DFT results

bare C54-TiSi2(001), surface Ti atom (bonded to H and 8 Si; 0.1 Å below the adsorbate-free surface's top heavy atom) beside reacted HCl (split into Cl (on Ti) and H (on Si and Ti)), coverage 0.64 per nm² / r²SCAN ΔSCF on r²SCAN+rVV10 geometries (remark: its lab check passed, but had no case like this; the thin slab distorts; the surface is metastable, as it has a lower form; includes a rearrangement of the slab; other products may be lower) / core-level Ti 2p3/2 binding-energy shift (relative to the substrate's own line) 0.50 eV / initial-state part of the Ti 2p3/2 shift (relative to the substrate's own line) 0.80 eV / final-state (screening) part of the Ti 2p3/2 shift (relative to the substrate's own line) -0.30 eV
pristine TiN (100) facet, surface Ti atom (bonded to 5 N, and to F of the adsorbate; 0.1 Å above the adsorbate-free surface's top heavy atom) beside reacted HF (split into F (on Ti) and H (on Ti)), adsorbate coverage of 0.86 per nm² / r²SCAN ΔSCF on r²SCAN+rVV10 geometries (remark: its lab check passed, but had no case like this; other products may be lower) / core-level Ti 2p3/2 binding-energy shift (relative to the substrate's own line) 0.93 eV / initial-state part of the Ti 2p3/2 shift (relative to the substrate's own line) 0.87 eV / final-state (screening) part of the Ti 2p3/2 shift (relative to the substrate's own line) 0.06 eV